DFT results

| Formula | Symmetry | Case | Functional | Remark | Result |
|---|---|---|---|---|---|
| Ru7Al2 | P-3m1, trigonal | - | PBEsol | without LO-TO splitting | highest-frequency Γ mode without LO–TO splitting 376 cm^-1 |
| TiRh5 | Cmmm | -1% uniaxial strain along [001] | LDA | - | near-Fermi-level density of states (DOS, window half-width ≈ 0.2 eV) 1.044 states/eV per atom; energy difference ΔE with respect to the unstrained lattice 1.214 meV atom⁻¹; uniaxial stress (tension positive) -2.952 GPa |